Computed values

CdNbPt₂ [P4/mmm] | DFT-PBEsol (remark: doubtful) | average Fermi velocity: 6.265 10⁵ m/s
Ni5Li [P4/mmm] | PET-OMat-S (machine-learned potential) (remark: without LO-TO splitting) | highest-frequency Γ mode without LO–TO splitting: 406 cm⁻¹
YCr₂Ga₂C [P4/mmm] | PBEsol+DMFT | largest persistent d-electron local moment in the paramagnet: 0.924 μB | max. instantaneous d moment: 2.158 μB | m*/m_band: 2.052
L12 NbZn₃ | DFT-r2SCAN | formation energy per atom: -0.20 eV/atom